Task: estimate the r2SCAN+U result for monoclinic Ti₅Mn₃Li₄O₁₆ in Pm (remark: the magnetic order is undecided).
Answer: magnetic moment per atom 0.18 μ_B/atom

Task: estimate the r2SCAN meta-GGA result for YZr4N4 in I4/m.
Answer: theoretical density 6.71 g cm⁻³, ΔE vs. competing phases 37 meV per atom, E_coh 6.85 eV atom⁻¹ and DOS at the Fermi level 0.33 per eV per atom

Task: estimate the r2SCAN meta-GGA result for tetragonal GdAsO₄ in I4₁/a.
Answer: theoretical density 6.80 g cm⁻³, ΔE vs. competing phases -196 meV per atom and E_coh 5.61 eV atom⁻¹

Q: What does r2SCAN+rVV10 give for cubic MgCa₃O in Pm3̄m?
A: The bulk modulus K is 45 GPa.

Task: estimate the r2SCAN meta-GGA result for the (114) surface of D023 HfAl3 in I4/mmm (remark: on (114), next to Al and Hf).
Answer: r²SCAN co-adsorption energy of adjacent CH₄ fragments -0.22 eV

Q: What does the study of adsorption in HSE06 (starting from r2SCAN's structures) give for a (100)-oriented cubic MgLa₃N surface in Pm3̄m (remark: on one of two sides that nearly tie)?
A: The HSE06 adsorption energy of H is -0.83 eV.

Q: What does r2SCAN meta-GGA give for the (102) surface of InNb3O9 in P21/m?
A: The surface energy is 0.90 J/m2.

Q: What does r2SCAN meta-GGA give for Hf2ReN2 in I4/mmm?
A: The magnetic moment per atom is 0.00 μ_B/atom.